With r2SCAN, we obtain for the LaPd₄Pt₂ (101) surface [No. 139] (top layer 2 Pd, then Pt) a scalar surface stress ½ Tr f (positive if tensile) of 1.8 N/m.
Calculations on the Sc₄C₃ (100) surface [No. 220] (top layer half a layer of C, then 2 Sc) with r2SCAN yield a scalar surface stress ½ Tr f (positive if tensile) of 1.3 N/m.